{"formula": "(100) As₆CoPd surface", "sg": "C2/m", "case": "8.4 Å thick film", "xc": "DFT-HSE06", "calculated band-gap energy [eV]": 0.00}
{"formula": "C₄Ta₂WZr", "case": "film with its surfaces parallel to the (112̄0) planes, about 8 Å thick, with niobium in place of the outermost tantalum", "xc": "DFT-HSE06", "calculated band-gap energy [eV]": 0.00}
{"formula": "(110) IrRhSnZn surface", "sg": "F4̄3m", "case": "11.0 Å thick film", "xc": "DFT-HSE06", "calculated band-gap energy [eV]": 0.00}
{"formula": "(001) Ir₂Ni surface", "sg": "I4/mmm", "case": "16.2 Å thick film", "xc": "DFT-PBEsol", "calculated band-gap energy [eV]": 0.00}
{"formula": "(100) GeLaPPd surface", "sg": "P4/nmm", "case": "10.4 Å thick film", "xc": "DFT-HSE06", "calculated band-gap energy [eV]": 0.00}
{"formula": "Au₂CoZn₅", "case": "film with its surfaces parallel to the (100) planes, thickness ≈ 8 Å, indices referred to the ordered cell", "xc": "DFT-HSE06", "calculated band-gap energy [eV]": 0.00}
{"formula": "Al₂NbTi", "sg": "P4/mmm", "xc": "DFT-PBEsol", "calculated band-gap energy [eV]": 0.00}
{"formula": "Fr₈HfTe₈Zr", "sg": "Amm2", "xc": "PBE0", "calculated band-gap energy [eV]": 3.54}
{"formula": "Co2ZnAl3", "sg": "P4/mmm", "case": "(101) surface, 5.5 Å film", "xc": "PBEsol+DMFT", "calculated band-gap energy [eV]": 0.00}
{"formula": "CaCl₄Zn", "sg": "I4₁/a", "xc": "HSEsol", "calculated band-gap energy [eV]": 5.91}
{"formula": "Zr4CoGa", "sg": "P4/mcc", "xc": "DFT-r2SCAN", "calculated band-gap energy [eV]": 0.00}
{"formula": "AlCoRhTi", "sg": "I4̄m2", "xc": "DFT-HSE06", "calculated band-gap energy [eV]": 0.00}
{"formula": "HfS₆TaZr", "sg": "P312", "case": "atomically thin sheet, 2-layer-thick film", "xc": "rVV10", "calculated band-gap energy [eV]": 0.00}
{"formula": "Sn2ZnO3", "sg": "Pmn21", "case": "sheet, 1 layer", "xc": "HSE12", "calculated band-gap energy [eV]": 3.26}
{"formula": "(101̄1) Ag₃CuIn₃ surface", "sg": "P6₃/mmc", "case": "7.6 Å thick film", "xc": "DFT-HSE06", "calculated band-gap energy [eV]": 0.00}
{"formula": "Ga6AlBP4Sb4", "sg": "Cm", "xc": "SOGGA11", "calculated band-gap energy [eV]": 0.00}
{"formula": "Pt2Ni3Al5", "sg": "P2/m", "case": "(110) surface, 5.4 Å film", "xc": "DFT-HSE06", "calculated band-gap energy [eV]": 0.00}
{"formula": "Ga4AlAs5", "sg": "Imm2", "case": "(100) surface, 8.1 Å film", "experimental value": "Al0.2Ga0.8As (alloy, F-43m): band gap 1.7 eV (film, host layers of quantum well solar cell)", "xc": "HSE06@PBE", "calculated band-gap energy [eV]": 1.69}
{"formula": "BrClI₄Rb₂W", "sg": "I4mm", "xc": "DFT-HSE06", "remark": "doubtful", "calculated band-gap energy [eV]": 0.61}
{"formula": "Cd₂OS", "sg": "Cmc2₁", "xc": "r²SCAN+SOC", "calculated band-gap energy [eV]": 0.45}
{"formula": "BrClGeI₂Rb₂", "sg": "Immm", "xc": "DFT-PBEsol", "calculated band-gap energy [eV]": 1.10}
{"formula": "KSrBi", "case": "(10-10) film, about 10 Å thick, with P for the outermost Bi", "xc": "DFT-r2SCAN", "calculated band-gap energy [eV]": 0.00}
{"formula": "AlBi₂Ga", "sg": "I4̄2d", "xc": "DFT-HSE06", "calculated band-gap energy [eV]": 0.00}
{"formula": "(100) GeO₄Ti surface", "sg": "C2/m", "case": "9.3 Å thick film", "xc": "DFT-HSE06", "calculated band-gap energy [eV]": 3.66}